DFT results

1. wurtzite CoO(0001) with 5.7 bridging OH per nm² (a model of cobalt's native oxide), reaction RuCpEt(CO)2 → Ru(C5H5)Et(CO)* + CO (RuCpEt(CO)2 = dicarbonyl(cyclopentadienyl)(ethyl)ruthenium), 1.40 nm² cell: r2SCAN+rVV10 Ru–O separation at the saddle point for the bond that forms 2.21 angstrom, d_TS(Ru–C) of the bond cleaved in the reaction 2.47 angstrom, lower bound for the imaginary normal-mode frequency of the first-order saddle point 143 cm⁻¹
2. W(110), with half a layer of O in threefold hollows (2×1), reaction RuO4 → RuO3* + O*, 1.13 nm² cell: r2SCAN+rVV10 (remark: other bonds change too) d_TS(Ru–O) of the bond cleaved in the reaction 2.55 angstrom, lower bound for the imaginary normal-mode frequency of the first-order saddle point 27 cm⁻¹, ZPE correction to E_TS (reference: separated reactants) -0.02 eV